Calculated properties

Crystal & Space group & Functional & Mean atomic volume [Å^3/atom] \\
\hline
W₂SSe₂Te & Cm & rev-vdW-DF2 & 21.3 \\